Simulation summary

With r²SCAN, we obtain for oxygen vacancy near the HfSiO4/Si(001) interface (0.9 Å into the amorphous HfSiO4 from interface 1, the upper (001) face of Si against HfSiO4, total charge 0, reaction: Si-Si + H2 → Si-H + H-Si) (remark: one path at one site in one model; not checked against measurements) a forward reaction barrier of 1.42 eV, a barrier height for the reverse reaction of 2.01 eV and a reaction energy ΔE_r (E_FS − E_IS) of -0.58 eV.
Calculations on an O dangling bond with one Si back-bond near the SiO2/Si(001) interface (model 3) (5.3 Å into the amorphous SiO2 from interface 1, total charge 0, reaction: O-H + H′2 → O-H′ + HH′) with HSE (remark: one path at one site in one model; this method missed its lab check) yield a forward reaction barrier of 2.81 eV.
With RPBE, we obtain for an O vacancy near the interface of SiO2 on polar 4H-SiC surfaces (2.6 Å into the amorphous SiO2 from interface 2, the C face, (000-1), of 4H-SiC against SiO2, total charge 0, reaction: Si-Si + H2 → Si-H + H-Si) (remark: one path at one site in one model; not checked against measurements) a forward reaction barrier of 2.17 eV, a barrier height for the reverse reaction of 2.90 eV and a reaction energy ΔE_r (E_FS − E_IS) of -0.73 eV.
With RPBE, we obtain for a Si dangling bond (backed by three O) near the interface of SiO2 on Si0.5Ge0.5(001) strained to Si (3.6 Å into the amorphous SiO2 from interface 2, total charge 0, reaction: Si-H + HCl → Si-Cl + H2) (remark: one path at one site in one model; not checked against measurements) a forward reaction barrier of 1.46 eV.